First-principles data

compound  space group  case  theory  result  measured
trigonal NaBaCu₂Sb₂  P3̄m1, no. 164  spin-orbit: if heavy  the bands' velocities (r²SCAN, with PBEsol's spin-orbit correction)  ωp (r2SCAN + SOC correction, if any) 3.46 eV  -
cubic Hf₃TaN₄  Pm3̄m, no. 221  -  DFT-r2SCAN  theoretical energy gap 0.00 eV  -
cubic niobium(III) nitride (NbN)  Fm3̄m, no. 225  -  DFT-r2SCAN  density ρ 8.27 g/cm³; energy relative to competing phases 230 meV/atom; cohesive energy per atom 6.70 eV/atom; total density of states (TDOS) at EF 0.43 per eV per atom  density 8.4 g/cm³ (NaCl type), cohesive energy 7.405 eV per atom (NaCl type)
Ca7Si2Bi2  R-3m  temperature: 900, bands: hse06, carriers: holes, doping: 19  perturbation theory (r²SCAN)  electronic contribution to the dielectric constant as entered in AMSET 9.0  -